Computed values

Calculations on an O atom (bonded to 3 In; 3.09 Å from the defect) at an O vacancy holding one H (charge +1; as H on metal; the missing O was bonded to 1 In and 2 Ga; nearest metals Ga at 1.5 Å, Ga at 2.0 Å, In at 2.5 Å, In at 3.2 Å and Ga at 3.6 Å) in InGaZnO4 (amorphous, quench rate = 3 K/ps) with r2SCAN meta-GGA (remark: such values missed their lab check; a learned potential made the glass; includes a lasting rearrangement of the glass) yield a ¹⁷O quadrupolar coupling constant C_Q of 4.14 MHz and an EFG asymmetry parameter η of 0.24.